First-principles data

## MoGeO2 (space group R-3m)
hybrid DFT (HSE06) results
remark: without LO-TO splitting
highest Γ-point phonon frequency: 609 cm^-1